Calculated properties

With r2SCAN, we obtain for substitutional Ti on the Zr site in Hf2N2Zr (R-3m) (25% Ti) a density of states within about 0.4 eV of the Fermi energy of 0.395 states/eV per atom.
With rVV10, we obtain for S4Se3Sn2TeW2 (P3m1) a density of states within about 0.4 eV of the Fermi energy of 0.265 states/eV per atom.
Calculations on HfW2TiO8 (Cmmm) with PBEsol yield a density of states within about 0.4 eV of the Fermi energy of 0.407 states/eV per atom, a G_VRH of 107.0 GPa, an aggregate Young's modulus Y (VRH) of 282.5 GPa, a Hill-averaged Poisson ratio of 0.321, a polycrystalline longitudinal sound velocity of 6.760 km/s and a polycrystalline shear wave velocity of 3.473 km/s.
With GFN1-xTB (tight binding), we obtain for the neutral Ge vacancy (site 4 of 6) in CGe3 (P3m1) (32-atom cell) a density of states within about 0.4 eV of the Fermi energy of 0.180 states/eV per atom.
Calculations on Li2Sn5 (P4/mbm) with vdW-DF-cx yield a density of states within about 0.4 eV of the Fermi energy of 0.343 states/eV per atom.
Calculations on substitutional B on the C site in CGe2Si (Pmm2) (1 in 8) with GFN1-xTB (tight binding) (remark: doubtful: it relaxed to a cell whose proportions differ from the given one's by over 8%) yield a density of states within about 0.4 eV of the Fermi energy of 0.161 states/eV per atom.
With r2SCAN, we obtain for the neutral O interstitial in Al3CuIrNi (P4mm) (24-atom cell) a density of states within about 0.4 eV of the Fermi energy of 0.256 states/eV per atom.
With PBE+D3(BJ), we obtain for substitutional P on the Se site in 1T-platinum diselenide (under -1.5% of biaxial strain in the (0001) plane, 1 in 18) (remark: doubtful: the average over energy may be far from the value at the Fermi level itself, and can even change the other way) a density of states within about 0.4 eV of the Fermi energy of 0.252 states/eV per atom.